DFT results

B₅P₂As₂Sb (space group Imm2), Ga atom occupying a B lattice site (next to 2 As and 2 Sb), substituted fraction x = 1/25
functional: DFT (LDA)
remark: doubtful: it includes the strain energy of another functional's geometry
substitution energy: 1.26 eV

indium gallium aluminum nitride (In₃Ga₂AlN₆) (space group R3), Cd atom occupying a Ga lattice site (site 1 of 2), substituted fraction x = 1/4
functional: PBEsol+D3(BJ)
remark: doubtful: it includes the strain energy of another functional's geometry
substitution energy: 3.04 eV

Ba2CuGa7 (space group Cmm2), Cd substituting for Ga (site 2 of 5), 1 in 21
functional: AM05
remark: doubtful: it includes the strain energy of another functional's geometry
substitution energy: 0.54 eV

cubic Laves phase TaCo₂, Al atom occupying a Co lattice site, substituted fraction x = 1/16
functional: DFT-PBEsol
substitution energy: -0.67 eV

MgZr3N (space group Cmcm), Ta substituting for Zr (15-fold site), 1 in 18
functional: hybrid DFT (HSE06)
substitution energy: 0.80 eV

Ag₂CuSbS₄ (space group I4̄2m), P atom occupying a S lattice site, substituted fraction x = 1/16
functional: hybrid DFT (HSE06)
substitution energy: 1.48 eV

gallium aluminum nitride (GaAl₃N₄) (space group P2₁), Ge atom occupying a Ga lattice site, substituted fraction x = 1/4
functional: DFT-PBEsol
substitution energy: 2.82 eV

intermetallic CaZnIn₅ (space group P4/mmm), Y atom occupying a Ca lattice site, substituted fraction x = 1/4
functional: PET-OMAD-S (machine-learned potential)
substitution energy: -0.22 eV

silver copper titanium sulfide (AgCu₂TiS₄) (space group I4̄2m), Br atom occupying a S lattice site, substituted fraction x = 1/16
functional: hybrid DFT (HSE06)
substitution energy: -1.24 eV

tantalum tungsten molybdenum selenide (TaWMo₂Se₈) (space group Cm), Nb atom occupying a Mo lattice site (site 1 of 2), substituted fraction x = 1/4
functional: TM
remark: doubtful: it includes the strain energy of another functional's geometry
substitution energy: -0.53 eV

intermetallic HfRh₄Zn₂Al (space group P4/mmm), Ag atom occupying a Rh lattice site, substituted fraction x = 1/16
functional: DFT-PBEsol
substitution energy: 1.51 eV

WGe₂ (tungsten digermanide) (space group I4/mmm), Ag atom occupying a Ge lattice site, substituted fraction x = 1/18
functional: hybrid DFT (HSE06)
substitution energy: 1.94 eV

V₂Si₂O₇ (space group Fd3̄m), N atom occupying an O lattice site (next to 2 Si), substituted fraction x = 1/28
functional: DFT (r2SCAN)
substitution energy: 3.65 eV

intermetallic PtAg₃ (space group I4/mmm), Au atom occupying an Ag lattice site (site 1 of 2), substituted fraction x = 1/24
functional: DFT (r2SCAN)
substitution energy: -0.11 eV

Ag3PS4 (space group Pmn21), Bi substituting for S (site 2 of 3), 1 in 16
functional: DFT-PBEsol
substitution energy: 1.89 eV

kotulskite (palladium monotelluride) (space group P6₃/mmc), Br atom occupying a Te lattice site, substituted fraction x = 1/16
functional: DFT-PBEsol
substitution energy: 0.32 eV

Bi2Te3-type indium(III) telluride, Sn atom occupying an In lattice site, substituted fraction x = 1/14
functional: DFT (LDA)
remark: doubtful: it includes the strain energy of another functional's geometry
substitution energy: 0.22 eV

tantalum aluminum boride (Ta₃AlB₈) (space group P6/mmm), Ti atom occupying a Ta lattice site (site 1 of 2), substituted fraction x = 1/12
functional: DFT (r2SCAN)
substitution energy: -1.67 eV

intermetallic Pt₃Al (space group I4/mcm), W atom occupying a Pt lattice site (site 1 of 2), substituted fraction x = 1/24
functional: DFT (r2SCAN)
substitution energy: 1.37 eV

lithium strontium ruthenium oxide (LiSr₃Ru₂O₉) (space group P3̄), W atom occupying a Sr lattice site (site 1 of 2), substituted fraction x = 1/9
functional: PET-MAD-S 1.6 (machine-learned potential)
remark: doubtful: the cell's symmetry or starting geometry may have kept it from a lower structure
substitution energy: 5.34 eV

ZrPd5Zn4 (space group P4/mmm), Hg substituting for Zn (site 2 of 2), 1 in 16
functional: PET-OMAD-S (machine-learned potential)
substitution energy: 0.90 eV

nickel tin antimonide (Ni₂Sn₂Sb) (space group P1̄), Bi atom occupying a Sb lattice site, substituted fraction x = 1/6
functional: MACE-MPA-0 (machine-learned potential)
substitution energy: 0.46 eV

intermetallic ScZr₅Ru₄ (space group P4/mmm), Hf atom occupying a Zr lattice site (site 3 of 3), substituted fraction x = 1/20
functional: DFT (r2SCAN)
substitution energy: -0.24 eV

L12 PdCu₃, Mo atom occupying a Pd lattice site, substituted fraction x = 1/8
functional: PET-MAD-S 1.6 (machine-learned potential)
substitution energy: 1.87 eV